Y₄CSn₂ in #139 by DFT (PBEsol) (remark: without LO-TO splitting) => highest phonon wavenumber at q = 0 (without LO–TO splitting) 480 1/cm
C₉H₅F₃MoO₃ in #1, at 8 GPa by r2SCAN+D3(BJ) => wavenumber of the lowest-lying optical phonon at the Brillouin zone centre (negative if imaginary) 62.65 1/cm
Pb4SSe2Te in Cccm by hybrid DFT (HSE06) => onset energy of strong light absorption (abs. coeff. 10/μm) 1.822 eV, reflectivity at 589 nm 51.73 %, refractive index at 589 nm 5.835, refractive index at 193 nm 0.792, k at 193 nm 1.417
theta-Al₂O₃, +3.38% shear strain between [100] and [010] by DFT (r2SCAN) => calculated E_gap 5.54 eV; vs experiment: unstrained Al2O3 (θ, C2/m): band gap = 7.4 eV